Computed values

the aqueous equilibrium [Sr(H2O)9]²⁺ + C2H3O2⁻ ⇌ [Sr(C2H3O2)(H2O)8]⁺ + H2O (ligand, in any protonation state: acetate) was studied in PBE0-D3(BJ)/SMD//B3LYP-D4 with no outer waters (remark: the same calculation in ωB97M-V/SMD missed its lab check; the method's mean absolute error on like measurements is 8.8 log units), where its lg K for complex formation at 25 °C equals 3.0.